Calculated properties

Q: What does HSE06 on r2SCAN geometries give for an In atom (bonded to 5 O at 2.06 to 2.33 Å) in am-In2O3 (no defects, quench #1) (remark: such values missed their lab check, which had only other elements; a learned potential made the glass)?
A: The ¹¹⁵In NQCC (C_Q) is 106 MHz.

Q: What does LAK on r2SCAN geometries give for an In atom (bonded to 6 O; to 5 O without the defect; 3.92 Å from the defect) at interstitial H (charge -1; as H on metal; nearest metals Zn at 1.6 Å, Zn at 1.7 Å, Zn at 2.5 Å, Zn at 2.9 Å and Zn at 3.1 Å) in underdense amorphous InGaZnO4 of density 5.53 g/cm³ (remark: such values missed their lab check, which had only other elements; a learned potential made the glass; usually not the lowest form at this charge; includes a lasting rearrangement of the glass; the sign means little, as η is near 1)?
A: The ¹¹⁵In NQCC (C_Q) is -106 MHz.

Q: What does r2SCAN give for an In atom (bonded to 6 O; 3.12 Å from the defect) at interstitial H (charge +1; as a hydroxyl; nearest metals Zn at 2.3 Å, Ga at 2.4 Å, Zn at 2.7 Å, In at 2.8 Å and Ga at 2.9 Å) in amorphous mixed oxide of indium, gallium and zinc in the atomic proportions 3:1:2 (remark: such values missed their lab check, which had only other elements; a learned potential made the glass)?
A: The ¹¹⁵In NQCC (C_Q) is -281 MHz and the η (EFG) is 0.49.

Task: estimate the r2SCAN result for an In atom (bonded to 5 O at 2.07 to 2.28 Å) in amorphous mixed oxide of indium, gallium and zinc in the atomic proportions 2:1:1 (no defects, quench #4) (remark: such values missed their lab check, which had only other elements; a learned potential made the glass).
Answer: ¹¹⁵In NQCC (C_Q) -194 MHz and η (EFG) 0.55

Q: What does r2SCAN give for an In atom (bonded to 5 O; 3.23 Å from the defect) at an O vacancy holding one H (charge -1; as H on metal; the missing O was bonded to 2 In and 1 Zn; nearest metals Ga at 1.1 Å, Zn at 1.8 Å, Zn at 2.0 Å, In at 3.3 Å and Zn at 3.4 Å) in amorphous mixed oxide of indium, gallium and zinc in the atomic proportions 3:1:1 (remark: such values missed their lab check, which had only other elements; a learned potential made the glass; it may ionize in a larger cell; metals trap two of the electrons, and in HSE06 such forms are almost never as stable as charge +1)?
A: The ¹¹⁵In NQCC (C_Q) is 173 MHz and the η (EFG) is 0.87.

Task: estimate the LAK on r2SCAN geometries result for an In atom (bonded to 7 O at 2.13 to 2.63 Å) in amorphous In-Ga-Zn oxide (In:Ga:Zn = 10:1:1) (defect-free, quenched sample 4) (remark: such values missed their lab check, which had only other elements; a learned potential made the glass).
Answer: ¹¹⁵In NQCC (C_Q) 170 MHz

Q: What does r2SCAN give for an In atom (bonded to 5 O; 3.50 Å from the defect) at an O vacancy holding one H (charge +1; as H on metal; the missing O was bonded to 1 In and 3 Ga; nearest metals Ga at 1.8 Å, In at 2.0 Å, Ga at 2.5 Å, Ga at 2.7 Å and Ga at 3.0 Å) in non-crystalline In-Ga oxide of metal composition In:Ga = 1:1 (remark: such values missed their lab check, which had only other elements; a learned potential made the glass)?
A: The ¹¹⁵In NQCC (C_Q) is -330 MHz and the η (EFG) is 0.41.

Q: What does HSE06 on r2SCAN geometries give for an In atom (bonded to 6 O; 3.92 Å from the defect) at an O vacancy holding one H (charge +1; as H on metal; the missing O was bonded to 1 In and 2 Ga; nearest metals Ga at 1.8 Å, Ga at 2.2 Å, In at 2.3 Å, In at 3.2 Å and Ga at 3.2 Å) in non-crystalline In-Ga oxide of metal composition In:Ga = 3:1 (remark: such values missed their lab check, which had only other elements; a learned potential made the glass; the sign means little, as η is near 1)?
A: The ¹¹⁵In NQCC (C_Q) is -188 MHz.

Q: What does r2SCAN give for an In atom (bonded to 5 O and 1 H; to 6 O without the defect; 2.03 Å from the defect) at interstitial H (charge -1; as H on metal; nearest metals In at 1.9 Å, In at 2.0 Å, In at 2.7 Å, In at 2.9 Å and In at 3.4 Å) in non-crystalline In-Zn oxide of metal composition In:Zn = 5:1 (remark: such values missed their lab check, which had only other elements; a learned potential made the glass; usually not the lowest form at this charge; includes a lasting rearrangement of the glass)?
A: The ¹¹⁵In NQCC (C_Q) is -162 MHz and the η (EFG) is 0.22.

Task: estimate the r2SCAN result for an In atom (bonded to 5 O; 3.47 Å from the defect) at interstitial H (charge -1; as H on metal; nearest metals Ga at 1.5 Å, In at 3.0 Å, In at 3.0 Å, Ga at 3.1 Å and Ga at 3.2 Å) in non-crystalline In-Ga oxide of metal composition In:Ga = 1:2 (remark: such values missed their lab check, which had only other elements; a learned potential made the glass; usually not the lowest form at this charge).
Answer: ¹¹⁵In NQCC (C_Q) -214 MHz and η (EFG) 0.86

Q: What does r2SCAN give for an In atom (bonded to 4 O; 2.19 Å from the defect) at an O vacancy (charge +2; the missing O was bonded to 3 In; nearest metals In at 2.2 Å, In at 2.2 Å, In at 2.8 Å, In at 3.3 Å and In at 3.6 Å) in amorphous In-Zn oxide (In:Zn = 2:1) (remark: such values missed their lab check, which had only other elements; a learned potential made the glass; includes a lasting rearrangement of the glass)?
A: The ¹¹⁵In NQCC (C_Q) is 362 MHz and the η (EFG) is 0.61.

Q: What does HSE06 on r2SCAN geometries give for an In atom (bonded to 5 O; 3.76 Å from the defect) at an O vacancy holding one H (charge +1; as H on metal; the missing O was bonded to 1 In, 1 Ga and 2 Zn; nearest metals Zn at 1.9 Å, Zn at 2.0 Å, Ga at 2.9 Å, Ga at 3.0 Å and In at 3.7 Å) in amorphous mixed oxide of indium, gallium and zinc in the atomic proportions 4:2:3 (remark: such values missed their lab check, which had only other elements; a learned potential made the glass; includes a lasting rearrangement of the glass)?
A: The ¹¹⁵In NQCC (C_Q) is 258 MHz.

Q: What does r2SCAN give for an In atom (bonded to 7 O; 3.93 Å from the defect) at an O vacancy (charge +2; the missing O was bonded to 1 In and 3 Zn; nearest metals Zn at 2.0 Å, In at 2.3 Å, Zn at 2.4 Å, Zn at 2.5 Å and In at 3.6 Å) in amorphous mixed oxide of indium, gallium and zinc in the atomic proportions 5:1:6 (remark: such values missed their lab check, which had only other elements; a learned potential made the glass)?
A: The ¹¹⁵In NQCC (C_Q) is 213 MHz and the η (EFG) is 0.36.

Q: What does r2SCAN give for an In atom (with a share of the trapped electrons; neighbours O at 2.13, 2.17 and 2.17 Å; nearest metal Ga at 2.63 Å; 3.52 Å from the defect) at interstitial H (charge -1; as a hydroxyl; nearest metals Zn at 2.6 Å, Ga at 2.6 Å, Ga at 2.7 Å, In at 3.3 Å and In at 3.3 Å) in amorphous mixed oxide of indium, gallium and zinc in the atomic proportions 1:3:2 (remark: such values missed their lab check, which had only other elements; a learned potential made the glass; metals trap two of the electrons, and in HSE06 such forms are almost never as stable as charge +1)?
A: The ¹¹⁵In NQCC (C_Q) is -337 MHz and the η (EFG) is 0.76.

Task: estimate the LAK on r2SCAN geometries result for an In atom (bonded to 6 O at 2.13 to 2.38 Å) in non-crystalline In-Zn oxide of metal composition In:Zn = 1:3 (no defects, quench #2) (remark: such values missed their lab check, which had only other elements; a learned potential made the glass).
Answer: ¹¹⁵In NQCC (C_Q) 119 MHz

Q: What does HSE06 on r2SCAN geometries give for an In atom (neighbours O at 2.05, 2.08, 2.15, 2.17 and 2.25 Å; nearest metal Ga at 3.01 Å; 2.56 Å from the defect) at interstitial H (charge +1; as a hydroxyl; nearest metals In at 2.5 Å, In at 2.6 Å, Ga at 2.6 Å, In at 2.6 Å and In at 2.7 Å) in non-crystalline In-Ga oxide of metal composition In:Ga = 2:1 (remark: such values missed their lab check, which had only other elements; a learned potential made the glass)?
A: The ¹¹⁵In NQCC (C_Q) is 380 MHz and the η (EFG) is 0.40.

Q: What does r2SCAN with semicore states give for an In atom (bonded to 6 O at 2.13 to 2.38 Å) in amorphous In-Ga-Zn oxide (In:Ga:Zn = 5:1:3) (defect-free, quenched sample 1) (remark: such values missed their lab check, which had only other elements; a learned potential made the glass)?
A: The ¹¹⁵In NQCC (C_Q) is 204 MHz.

Task: estimate the HSE06 on r2SCAN geometries result for an In atom (bonded to 6 O at 2.12 to 2.46 Å) in amorphous mixed oxide of indium, gallium and zinc in the atomic proportions 2:2:1 (no defects, quench #4) (remark: such values missed their lab check, which had only other elements; a learned potential made the glass).
Answer: ¹¹⁵In NQCC (C_Q) 216 MHz